Computed values

formula; case; method; remark; bond order (Wiberg) of the Zr–O linkage to the departing fragment; IAO charge on the central Zr atom [e]; q_IAO(leaving O) [e]
fourth transition structure for aqueous-phase cleavage of Zr-O in Zr(OH)₃-OZr(OH)₃ by HF, as a cluster model of ZrO₂; "6 further explicit waters, etchant at 1 mol/L, a path on which the metal first binds the new group; at this point: Zr-O breaks"; ωB97M-V/SMD//B3LYP-D4; the vibrations don't confirm a saddle; 0.04; 1.82; -0.72
second transition state in the aqueous cleavage of the Zr-O bond of Zr(OSiH3)2(OH)-OSiH3 (a cluster model of a silicate of Zr) by HF with H3O⁺; "3 further explicit waters, etchant at 1 mol/L, its parts already together, a path on which the metal first binds the new group; at this point: 2 H transfers"; ωB97M-V/SMD//B3LYP-D4; -; 0.78; 1.75; -0.95